First-principles data

solid Ga(C9H22N3Si)(Me)2 (C9H22N3Si has SMILES [CH2-][Si](C)(C)C1N(C)CN(C)CN1C), molecular crystal, SG P21/c, 4 f.u./primitive cell
functional: rev-vdW-DF2
Ga-C bond length (avg.): 2.001 Å
Ga-N bond length (avg.): 2.183 Å
closest approach of hydrogen atoms in different molecules: 2.19 Å
minimum intermolecular C–H distance: 2.82 Å
minimum intermolecular N–H distance: 2.76 Å
minimum intermolecular Ga–C distance: 4.02 Å